First-principles data

YLuV₂O₈ in I-4 by HSE06 -> bulk elastic modulus 157 GPa
In₅GaAsPSb₄ in Cm by PET-MAD-S 1.6 (machine-learned potential) -> bulk elastic modulus 48 GPa
YNi₂Al in P4/mmm by PBEsol -> bulk elastic modulus 115 GPa
LiBa₂CuO₄ in P4/mmm by HSEsol -> bulk elastic modulus 96 GPa
In₆As₂PSb₃ in C2/m by r2SCAN -> bulk elastic modulus 63 GPa
SnGeSi2O8 in Cmmm by PBEsol -> bulk elastic modulus 250 GPa
Ta₂AuAl in Cmm2 by PBEsol -> bulk elastic modulus 182 GPa
LiCaSb in P4/nmm by PET-MAD-S 1.6 (machine-learned potential) -> bulk elastic modulus 38 GPa